Calculated properties

LiBa2AgAs2 (space group P-6m2, hexagonal); PET-OMAD-S (machine-learned potential); C44: 27.97 GPa; Voigt-Reuss-Hill Poisson ratio ν_VRH: 0.230; aggregate compressional wave velocity V_P: 3.793 km/s; transverse acoustic velocity v_T in polycrystalline form: 2.247 km/s; Debye temperature Θ_D from the average sound velocity: 248.1 K
In2AlSb3 (space group C2/m); PBEsol; E_form: 0.01 eV atom⁻¹